Simulation summary

rhombohedral SrZrO3 in R-3 was studied in DFT-r2SCAN, where its Zr quadrupolar coupling constant C_Q (absolute value) equals 8.98 MHz, its highest nuclear quadrupole resonance frequency of zirconium equals 2.69 MHz, its principal EFG component V_zz at the O site equals 1.13 ×10²¹ V/m², its oxygen electric field gradient (EFG) asymmetry parameter equals 0.72, its O quadrupolar coupling constant C_Q (absolute value) equals 0.698 MHz and its highest nuclear quadrupole resonance frequency of oxygen equals 0.193 MHz.
Within r2SCAN+rVV10, monoclinic BiGaSe3 in P2_1/m is found to have a Ga quadrupolar coupling constant C_Q (absolute value) of 23.8 MHz and a highest nuclear quadrupole resonance frequency of gallium of 12.1 MHz.
monoclinic RbKGeTeSe2 in C2/m was studied in r2SCAN+rVV10, where its K quadrupolar coupling constant C_Q (absolute value) equals 2.25 MHz, its highest nuclear quadrupole resonance frequency of potassium equals 1.22 MHz, its principal EFG component V_zz at the Ge site equals -7.29 ×10²¹ V/m², its germanium electric field gradient (EFG) asymmetry parameter equals 0.71, its Ge quadrupolar coupling constant C_Q (absolute value) equals 34.6 MHz and its highest nuclear quadrupole resonance frequency of germanium equals 5.52 MHz.
Within DFT-r2SCAN, rhombohedral SrCuAu2 in R-3m is found to have a Cu quadrupolar coupling constant C_Q (absolute value) of 18.5 MHz and a highest nuclear quadrupole resonance frequency of copper of 9.27 MHz.